When the unimolecular decomposition of the isolated, weakly bound AgCl(NH3)⁻ complex to AgCl⁻ and NH3 is calculated with ωB97M-V//ωB97X-D3(BJ) (remark: not checked against measurements), the energy change on dissociation at 0 K is 0.25 eV. When RhSi (space group Pnma) (r2SCAN-relaxed structure, b < a < c) is calculated with r2SCAN + Boltzmann transport with a constant mean free path (remark: not checked against measurements), the transverse orbital magnetoresistance Δρ/ρ at Bλ = 100 T nm (averaged over three axes) is 2.6 %, the transverse orbital magnetoresistance Δρ/ρ at Bλ = 1000 T nm (averaged over three axes) is 70 %, the longitudinal orbital MR (three-axis average, field × mean free path = 100 T nm) is 1.2 % and the longitudinal orbital MR (three-axis average, field × mean free path = 1000 T nm) is 28 %. We ran r2SCAN ΔSCF on r2SCAN+rVV10 geometries on a surface O atom (bonded to Si, and to Si of the adsorbate; 0.1 Å above the adsorbate-free surface's top heavy atom) beside the adsorbed product of the step O-Si(SiCl3)Cl2* + H → O-Si(SiCl3)Cl* + HCl (earlier: Si2Cl6 binds at O-H and loses Cl as HCl; SiCl3 = trichlorosilyl) on α-cristobalite SiO2(101) with 4.9 single silanols per nm² (coverage 0.61 per nm²) (remark: its lab check passed, but had no case like this; the product may have lower forms) and found that its O 1s XPS peak position on a binding-energy scale zeroed at the adsorbate-free surface's vacuum level and calibrated with one measured line is 537.94 eV, its binding energy offset of the oxygen 1s photoemission peak from the substrate's own peak is -0.03 eV, its O 1s XPS shift due to initial-state effects, measured from the substrate's own peak is 0.30 eV and its O 1s XPS shift due to final-state effects, measured from the substrate's own peak is -0.33 eV. When the reaction CoCp(CO)2(g) + SiHCl3(g) + 3/2 H2(g) → CoSi(s) + CpH(g) + 2 CO(g) + 3 HCl(g) is calculated with rev-vdW-DF2 (remark: this method missed its lab check, putting depositions too far uphill), the ZPE-uncorrected reaction energy (electronic energies only) is 2.78 eV, the thermodynamic driving force as ΔG of reaction at 200 °C, each gas at 1 bar is 0.99 eV, the thermodynamic driving force as ΔG of reaction at 300 °C, each gas at 1 bar is 0.62 eV and the thermodynamic driving force as ΔG of reaction at 400 °C, each gas at 1 bar is 0.27 eV. When an isolated pair of neutral Mo and Ir atoms (lowest electronic state found, head-on collision, by centre-of-mass energy) is calculated with scalar-relativistic ωB97M-V (remark: not checked against measurements; lacks spin-orbit coupling, which matters here), the minimum interatomic separation R_min in a collision at 1 eV is 1.728 angstrom, the minimum interatomic separation R_min in a collision at 3 eV is 1.671 angstrom, the minimum interatomic separation R_min in a collision at 10 eV is 1.551 angstrom, the minimum interatomic separation R_min in a collision at 30 eV is 1.387 angstrom and the minimum interatomic separation R_min in a collision at 100 eV is 1.167 angstrom. When a freestanding (110)-oriented ZrO2 thin film 16 cation layers thick, cut from the ferroelectric orthorhombic Pca2_1 phase (bulk P ∥ c, clean slab) is calculated with r2SCAN+rVV10 (remark: not checked against measurements), the effective coordination number (ECoN) of cation layer 7, counted from the surface (average of the two surfaces) is 6.8 and the effective coordination number (ECoN) of cation layer 8, counted from the surface (average of the two surfaces) is 6.8. When an isolated pair of neutral Ti and Br atoms (lowest electronic state found, positive if the Br end is positive) is calculated with scalar-relativistic r2SCAN, the dipole moment with the atoms 2 Å apart is -2.21 D and the dipole moment with the atoms 2.2 Å apart is -3.06 D. We ran optB86b-vdW on r2SCAN geometries on vacancy-mediated migration of titanium in WSi2 (space group I4/mmm) (substitutional on the W site, paired with V_W) (remark: not checked against measurements; an upper bound; activation energies built on it missed their lab check) and found that its barrier to migration parallel to the (001) plane is 6.43 eV and its highest saddle-point energy for solute jumps, relative to the most stable solute–vacancy pair is 5.00 eV. We ran PBE0-D3(BJ)//ωB97X-D3(BJ) on dissociative electron attachment to gas-phase Mg(NH2) giving NH2⁻ and Mg (remark: not checked against measurements) and found that its thermodynamic threshold energy at 0 K is 1.37 eV. We ran LAK with a full core hole on r2SCAN geometries on an O atom (neighbours Zn at 1.82 Å (which has 3 O), Ga at 1.88 Å (4 O), Zn at 1.90 Å (4 O); 2.99 Å from the defect) at an O vacancy (charge 0; the missing O was bonded to 2 Ga and 1 Zn; nearest metals Ga at 1.6 Å, Ga at 1.7 Å, Zn at 2.6 Å, Ga at 3.3 Å and Zn at 3.5 Å) in low-density non-crystalline InGaZnO4 (mass density 5.24 g/cm³) (broadening = 1 eV, energy calibrated to expt. ZnO peak) (remark: such values missed their lab check; a learned potential made the glass) and found that its oxygen K-edge XAS onset (0.25 Mb cross-section threshold) is 531.23 eV, its centroid energy of the O K-edge absorption spectrum between 528 and 548 eV is 538.70 eV, its E_peak (O K-edge XAS, peak 1 of 3) is 535.1 eV, its hν at the 2nd of 3 O K-edge absorption maxima is 537.0 eV and its hν at O K-edge XAS peak 3 of 3 is 543.6 eV. When In-doped wurtzite AlN with In on 50% of cation sites (zero stress, one Al24In24N48 special quasirandom structure (SQS)) is calculated with r2SCAN, the ε⊥^S (static, E ⊥ c) is 9.87 and the static relative permittivity εr along c at constant strain is 11.27. We ran DLPNO-CCSD(T)/CBS//B3LYP-D4 plus ωB97M-V/SMD solvation on the cleavage by aqueous HF of the Si–N bond of Si(OH)2-NH in cyclic Si(OH)2NH(SiH2NH), a cluster model for silicon nitride (3 more waters included explicitly, 1 mol dm⁻³ etchant, proceeds directly with no adduct) (remark: this method missed its lab check; the change with temperature is unreliable; ωB97M-V's Si-N barriers are far below those from measured etch rates) and found that its log10 of the Eyring rate constant per bond (s⁻¹) at 80 °C and 1 M etchant is 4.4. We ran r2SCAN+rVV10 on a surface N atom (bonded to 5 Ti; level with the surface's top heavy atom; one of 13 alike) of bare TiN(100) and found that its minimum bond distance r_min(N–Ti) is 2.12 angstrom and its largest bond length d(N–Ti) is 2.16 angstrom. We ran optB88-vdW//r2SCAN+rVV10 on the reaction Hf(NMe2)4 → Hf(NMe2)3* + NMe2* (Hf(NMe2)4 = tetrakis(dimethylamido)hafnium) at a full inhibitor layer of hexafluoroacetylacetone (enol) (bound by Hhfac → C5HO2F6* + ½ H2; 2.7 per nm²), less one molecule per cell, on bare Cu(111) (1.48 nm² cell) (remark: not checked against measurements; the inhibitors move aside, over an unknown barrier) and found that its transition-state energy relative to the separated reactants is 0.49 eV, its activation barrier from the adsorbed state is 1.80 eV and its reaction energy from the separated reactants to the adsorbed products is 0.22 eV. When the initial uptake of HfI4 after the inhibitor acetic acid (100 Pa; a full layer wherever it stays) on bare W(110) against amorphous Si3N4 having 4.3 NH2 and 4.3 NH sites per nm² (precursor supplied at 10 Pa) is calculated with transition-state theory on optB88-vdW//r2SCAN+rVV10 (no better than guessing on published processes) (remark: r2SCAN+rVV10 missed its lab check on sticking probabilities; first steps on ideal surfaces, not a film's selectivity; one patch of a glass that a learned potential made; the limits are for a further step that takes 1 s or no time; the slab has a lower form; this approach missed its lab check on selectivity; uptake on Si3N4 may be too low; uptake on W(110) may be too low), the lower limit of log10 of the uptake-rate ratio W(110)/Si3N4 at 150 °C is -52.8 and the log10(uptake rate on W(110) / uptake rate on Si3N4) at 150 °C, upper limit is -42.7. When an In atom (bonded to 6 O; 3.28 Å from the defect) at an O vacancy (charge +2; the missing O was bonded to 2 In and 1 Ga; nearest metals In at 2.2 Å, In at 2.5 Å, Ga at 3.0 Å, Ga at 3.1 Å and In at 3.3 Å) in non-crystalline In–Ga–Zn oxide with [In]:[Ga]:[Zn] = 3:1:2 is calculated with r2SCAN (remark: not checked against measurements; a learned potential made the glass; includes a lasting rearrangement of the glass; without the cell's charged background, about 0.2 eV higher per unit of positive charge; with the core hole its sign may differ), the In 1s binding energy shift without final-state effects, relative to the In average in the defect-free film is -0.03 eV and the initial-state contribution to the In 1s binding energy shift, referenced to the same atom with no defect present is -0.21 eV. When MoCl5 adsorbed on a full inhibitor layer of acetic acid (bound by AcOH + NH2* → C2H3O2* + NH3; 4.3 per nm²) on amorphous Si3N4 with 4.3 NH2 and 4.3 NH per nm² (1.16 nm² cell, gas at 10 Pa) is calculated with transition-state theory on HSE06-D3(BJ)//r2SCAN+rVV10 (remark: not checked against measurements; one patch of a glass that a learned potential made; the slab has a lower form; with estimated vibrations), the log10(θ) at adsorption-desorption equilibrium for the intact molecule, 400 °C, reactions ignored is -8.8. When a single gas-phase pair of neutral Ga and Cs atoms (μ < 0 if Cs is δ−, lowest-energy electronic solution found) is calculated with scalar-relativistic r2SCAN, the dipole moment with the atoms 2.2 Å apart is 6.68 D, the dipole moment with the atoms 2.4 Å apart is 7.00 D, the dipole moment with the atoms 2.6 Å apart is 7.47 D and the dipole moment with the atoms 2.8 Å apart is 8.06 D. When polar orthorhombic (Pca21) ZrO2 with Lu on 12.5% of the cation sites and Ta on 12.5% of the cation sites (zero stress, single Zr24Lu4Ta4O64 SQS cell, homogeneous polarization switching with polar and spacer layers interchanged) is calculated with r2SCAN (remark: not checked against measurements), the total energy change on polarization reversal with the dopant configuration frozen is -4.6 meV per formula unit and the ½ΔP on switching, c-axis component is 51.0 μC/cm2. We ran r2SCAN+rVV10//rev-vdW-DF2 on the dissociation of adsorbed CH2C(O)CHC(CH)O into adsorbed CH2C(O)CHC(C)O and H on Ru(0001) (remark: the same calculation in rev-vdW-DF2 missed its lab check) and found that its forward barrier Ea,fwd, referenced to the adsorbed reactant is 0.41 eV. We ran r2SCAN on an interstitial Y impurity in carbon-doped silicon oxide (SiCOH) with 2 CH3 per 3 Si (defect charge 0, energetically preferred site of each cell, arithmetic mean over cells) (remark: not checked against measurements; the glass is a bond-switching model) and found that its formation energy with μ_Y = E(bulk Y) is 0.99 eV and its solution energy (atomic Y reference) is -3.12 eV. We ran harmonic transition-state theory on r2SCAN+rVV10//rev-vdW-DF2 on the reaction CH3F* → CH3* + F* on Al/Ir-terminated IrAl(110) (remark: the same calculation in rev-vdW-DF2 missed its lab check on barriers) and found that its 200 °C forward rate constant, log10(k/s⁻¹) is 3.8, its 300 °C forward rate constant, log10(k/s⁻¹) is 5.5, its 400 °C forward rate constant, log10(k/s⁻¹) is 6.6, its log10 of the reverse rate coefficient in s⁻¹ per surface site at 300 °C, for unit coverages of the reacting species is -4.1 and its log10 of the reaction probability per gas-surface collision at 300 °C is -6.5. We ran ωB97M-V//ωB97X-D3(BJ) on the gas-phase dissociative ionization e⁻ + FeCpEt(CO) → FeCpEt + CO⁺ + 2 e⁻ (remark: not checked against measurements; a ground state's spin is unsure) and found that its thermodynamic threshold energy at 0 K is 14.85 eV. When HCOOH* → HCO* + OH* on Ir(111) precovered with 11.6 F atoms/nm² (slab cell with a surface area of 1.03 nm²) is calculated with rev-vdW-DF2 (remark: not checked against measurements), the energy change of the surface reaction, each species adsorbed on its own is 0.31 eV.